We ran r²SCAN+rVV10 on La2InGaSe5 (Cmc21) and found that its principal EFG component V_zz at the In site is 4.15 ×10²¹ V/m², its EFG asymmetry parameter η at the In site is 0.65, its magnitude of the In quadrupole coupling constant is 77.4 MHz, its highest-frequency In NQR line is 12.5 MHz, its principal EFG component V_zz at the Ga site is -3.25 ×10²¹ V/m² and its EFG asymmetry parameter η at the Ga site is 0.35.
We ran r²SCAN on Ga2IrCa2 (C2/m) and found that its perceptual lightness L* is 77, its CIELAB a* is -1, its b* is 3 and its C* (CIELAB color) is 3.